Simulation summary

The (01-11) surface of Ca2TeF2 in P-3m1 was studied in r²SCAN, where its ionization potential equals 4.29 eV.
Within r2SCAN+rVV10, WSbI(11-20) in P63mc, #186 is found to have an ionization potential of 4.84 eV.